First-principles data

gas-phase dissociative ionization e⁻ + MgCl(NHtBu) → MgCl⁺ + NHtBu + 2 e⁻ by PBE0-D3(BJ)//ωB97X-D3(BJ) (remark: not checked against measurements) => thermochemical threshold energy at 0 K 10.92 eV
gas-phase reaction SbCl3(OH2) → SbCl3 + H2O by PBE0-D3(BJ) (remark: not checked against measurements; a ligand is only loosely held) => bond dissociation enthalpy at 298 K 29.3 kJ/mol, reaction entropy at 298 K and 1 bar 118 J/(mol K)
bare TiN(100), full inhibitor layer of aniline (bound by aniline → C6H6N* + ½ H2), 1.78 nm² cell, 4.5 molecules per nm² by RPBE//r²SCAN+rVV10 (remark: r2SCAN+rVV10 missed its lab check on layers' densities and losses; its electronic state is in doubt) => mean reaction energy per molecule 0.24 eV, reaction energy of putting back the most weakly held molecule 0.23 eV
reaction Ni(acac)2(g) + 2 SiH4(g) → NiSi2(s) + 2 CH3C(O)CHCCH2(g) + 3 H2(g) + 2 H2O(g), acac: acetylacetonate by rev-vdW-DF2 (remark: this method missed its lab check, putting depositions too far uphill) => electronic reaction energy 1.96 eV, reaction free energy with each gas at 1 bar (200 °C) -1.16 eV, reaction free energy with each gas at 1 bar (300 °C) -1.77 eV, reaction free energy with each gas at 1 bar (400 °C) -2.39 eV
gas-phase dissociation ZnCl(iPr-amd)⁺ → Zn(iPr-amd) + Cl⁺, iPr-amd: N,N'-diisopropylacetamidinato by ωB97M-V//ωB97X-D3(BJ) (remark: not checked against measurements) => dissociation energy at 0 K 10.12 eV
wz-CoO(0001) with 5.7 bridging OH nm⁻², as a model of the native oxide on cobalt, reaction O-H* + RuCp2 → O-Ru(C5H5)* + CpH (RuCp2 = bis(cyclopentadienyl)ruthenium), 1.40 nm² cell by rev-vdW-DF2//r²SCAN+rVV10 (remark: not checked against measurements; this method nearly closes the oxide's gap) => reaction energy (from the separated reactants to the adsorbed products) 0.36 eV, reaction energy (from the separated reactants to the separated products) 1.26 eV, reaction energy (from the separated reactants to the separated products, with the surface annealed) 1.14 eV, desorption energy of the gaseous product 0.90 eV
aqueous-phase H2O2 oxidation of the Ge-H bond in the Ge(GeH3)(OH)2-H cluster model of Ge, 3 further explicit waters, etchant at 1 mol/L, one-step oxidation by PBE0-D3(BJ)/SMD//B3LYP-D4 (remark: this method missed its lab check; the change with temperature is unreliable; B3LYP-D4 and ωB97M-V disagree, so the saddle may be misplaced; ωB97M-V's barriers for Ge and SiGe are far above those from measured etch rates) => log10 of the Eyring rate per bond in s⁻¹ (80 °C, 1 mol/L of etchant) -7.4
polar orthorhombic (Pca21) Hf0.5Zr0.5O2 with Y on 6.25% of the cation sites and compensating vacancies on 1.56% of the O sites, stress-free, one quasi-random Hf15Zr15Y2O63 cell, single domain, axis 1 the long one and 3 along the polarization as counted from fluorite by r²SCAN (remark: not checked against measurements) => elastic constant C44 85 GPa, elastic constant C55 77 GPa, elastic constant C66 114 GPa